First-principles data

With r²SCAN+rVV10, we obtain for a surface O atom (bonded to Al, and to Mo of the adsorbate; 0.5 Å above the adsorbate-free surface's top heavy atom) beside the adsorbed product of the step O-MoCl4* + H2O → O-MoCl3(OH)* + HCl (earlier: MoCl5 binds at O-H and loses Cl as HCl) on surface-hydroxylated (0001) α-Al2O3 (areal density of bridging OH = 15.3 nm⁻²) (areal coverage of 0.73 per square nanometer) (remark: the product may have lower forms) an O-Al bond distance of 2.01 Å and a bond length between surface O and adsorbate Mo of 1.73 Å.